First-principles data

According to GGA-PBEsol, the (100) surface plane of D022 vanadium trialuminide (I4/mmm) (film 3.7 angstroms in thickness) has a work function φ of 4.4 eV.

According to r2SCAN+D3(BJ)+SOC, the (10-10) surface plane of Y3PtAl3Ge2 (P-62m) (film 6.0 angstroms in thickness) has an E_surf of 1.4 J/m2.